At the r2SCAN+SOC level, the (0001) surface of Rh2Pt (P-3m1) (19.9 Å film) shows a surface energy of 2.5 J/m2.
According to r²SCAN, the (11-20) surface of KBiSSe (R3m) (8.3 Å film) has a surface energy of 0.3 J/m2.
At the r2SCAN+rVV10 level, the (10-11) surface of V7Co6 (R-3m) (8.0 Å film) shows a surface energy of 3.6 J/m2.
At the r²SCAN level, the (110) Ta2VFe surface (P4/mmm, No. 123) (film thickness 8.7 Å) (remark: doubtful: it includes the strain energy of another functional's geometry) shows a surface energy of 2.7 J/m2.
According to GGA-PBEsol, the (110) In6AsSb5 surface (Amm2, No. 38) (film thickness 8.4 Å) has a surface energy of 0.4 J/m2.
At the SevenNet-0 (machine-learned potential) level, the (010) beta-sodium gallate surface (film thickness 10.8 Å) shows a surface energy of 1.0 J/m2.
At the HISS level, the (11-20) CdZn2S2Te surface (P3m1, No. 156) (film thickness 10.2 Å) (remark: doubtful: it includes the strain energy of another functional's geometry) shows a surface energy of 0.3 J/m2.
At the GGA-PBEsol level, the (010) ScHf5C6 surface (C2/m, No. 12) (film thickness 9.8 Å) shows a surface energy of 3.8 J/m2.